First-principles data

CdZn3Se3Te (P3m1, No. 156), +1.5% uniaxial strain along [11-20] by Stillinger-Weber (force field) -> lowest zone-center optical phonon frequency (negative if imaginary) 44.14 cm⁻¹
RbAgSb2S4 (C2, No. 5) by hybrid DFT (HSE06) -> lowest zone-center optical phonon frequency (negative if imaginary) -57.85 cm⁻¹
HgGa4P4Se (R3m, No. 160), +0.75% biaxial strain in the (0001) plane by DFT-PBEsol -> lowest zone-center optical phonon frequency (negative if imaginary) 23.70 cm⁻¹
Mg2SeTe (R3m, No. 160), -3.6% biaxial strain in the (0001) plane by PET-OMat-S (machine-learned potential) -> lowest zone-center optical phonon frequency (negative if imaginary) 41.38 cm⁻¹
Ge2STe (Pmn21) by rVV10 -> lowest zone-center optical phonon frequency (negative if imaginary) 25.13 cm⁻¹
TiNbNi2Zn2 intermetallic (P-3m1, No. 164), -2% uniaxial strain along [1-100] by PET-OMat-S (machine-learned potential) -> lowest zone-center optical phonon frequency (negative if imaginary) 89.18 cm⁻¹
rubidium lanthanum thallium selenide RbLa2TlSe4 (P-6m2, No. 187) by DFT-PBEsol -> lowest zone-center optical phonon frequency (negative if imaginary) 32.48 cm⁻¹, mean high-frequency relative permittivity 6.488, n_∞ (orientational average) 2.547, n_e − n_o -0.209
WC-type molybdenum mononitride (P-6m2, No. 187) by DFT (r2SCAN) -> lowest zone-center optical phonon frequency (negative if imaginary) 497.5 cm⁻¹
In2Se5S (P1, No. 1) by PET-OMAD-S+D3(BJ) (machine-learned potential) -> lowest zone-center optical phonon frequency (negative if imaginary) 38.48 cm⁻¹
CdHg4SeTe4 (R3m), +4.5% biaxial strain in the (11-20) plane by SevenNet-l3i5 (machine-learned potential) -> lowest zone-center optical phonon frequency (negative if imaginary) 17.37 cm⁻¹
HfSeTe (P3m1, No. 156), at 1.5 GPa by rVV10 -> lowest zone-center optical phonon frequency (negative if imaginary) 21.19 cm⁻¹
Sn2CSi (P-6m2) by hybrid DFT (HSE06) -> lowest zone-center optical phonon frequency (negative if imaginary) 44.68 cm⁻¹